Formula  Space group  Theory  Remark  Result
Rb₃ZrSe₃  C2/m, No. 12  HSE06 hybrid DFT  -  calculated smallest direct band-gap energy Eg,dir 1.03 eV; calculated band gap with SOC 0.96 eV
Ca₃Y₃N₅  P1̄, No. 2  r2SCAN meta-GGA  -  VB1–VB2 splitting 0.00 eV
PbB₄O₇  Pmn2₁, No. 31  r2SCAN meta-GGA  -  principal EFG component Vzz at the Pb site -7.84 ×10²¹ V/m²; η of the EFG at Pb 0.76
V2IrPd  P4/mmm  r2SCAN meta-GGA  With all its spins parallel, the crystal lies 22 meV per spin above this order in r2SCAN, which is far less than in the model. So its spins don't follow the model, and none of these values can be relied on  Weiss temperature -194 K